DFT results

Pt replacing Y in rhombohedral YOF was studied in r²SCAN (remark: the spin is unsure), where its local moment on the Pt atom (charge 0, in its PAW sphere) equals 0.51 μB.